Simulation summary

When a (0 0 1)-oriented surface of BaNCOI (Pnma, No. 62) (11.8 Å film) is calculated with DFT-HSE06, the ionization potential is 6.42 eV. We ran BLYP on Pb substituting for Sn in a sheet of Sn2HfF8 (1 in 8) (remark: doubtful) and found that its ionization potential is 6.13 eV. When a (11-20)-oriented surface of CaHgO2 (P6_3/mmc, No. 194) (7.1 Å film) is calculated with DFT-r2SCAN, the ionization potential is 4.98 eV. We ran DFT-r2SCAN on a (1 1 0)-oriented surface of Li2CaBr4 (C2/m, No. 12) (16.2 Å film) and found that its ionization potential is 7.29 eV. We ran DFT-PBEsol on a (0 1 0)-oriented surface of Sr2PdO4 (Pbam, No. 55) (14.6 Å film) and found that its ionization potential is 3.77 eV. We ran DFT-PBEsol on a thin (100)-oriented layer of YAl3O6 (about 10 Å thick (on the ordered crystal's own axes), with Sc for the outermost Al) and found that its ionization potential is 2.58 eV. When a (1 1 0)-oriented surface of Ag4SbSe4 (C2/m, No. 12) (7.4 Å film) is calculated with DFT (LDA), the ionization potential is 5.61 eV. When a (1 0 0)-oriented surface of Eu2CN2Cl2 (C2/m, No. 12) (14.2 Å film) is calculated with DFT-PBEsol, the ionization potential is 1.69 eV. When a (11-20)-oriented surface of InB3N4 (P3m1, No. 156) (5.5 Å film) is calculated with DFT-PBEsol (remark: doubtful: the cells may differ in a second way, such as a distortion that only some of them made, so their differences needn't come from the stated change), the ionization potential is 5.09 eV. When the (001) surface of Ca2BN2F (Pnma) (5.0 Å film) is calculated with WC, the ionization potential is 3.16 eV. When a (1 0 0)-oriented surface of BaMg2O3 (Immm, No. 71) (5.3 Å film) is calculated with r²SCAN+D3(BJ), the ionization potential is 4.23 eV. We ran DFT-HSE06 on the (010) surface of Ag2CdSiSeTe3 (Cm) (8.8 Å film) and found that its ionization potential is 5.80 eV. We ran rSCAN on a (0 0 1)-oriented surface of Cs2MoO2S2 (C2/c, No. 15) (13.1 Å film) and found that its ionization potential is 5.81 eV. When a (1 0 0)-oriented surface of BaH2TeO2F4 (Pmn2_1, No. 31) (16.4 Å film) is calculated with DFT-PBEsol, the ionization potential is 6.98 eV. When a (1 0 0)-oriented surface of GdCuOSe (P4/nmm, No. 129) (5.8 Å film) is calculated with DFT-HSE06, the ionization potential is 3.86 eV. When a (1 0 0)-oriented surface of YBiV2O8 (I-4m2, No. 119) (10.8 Å film) is calculated with SOGGA, the ionization potential is 7.13 eV.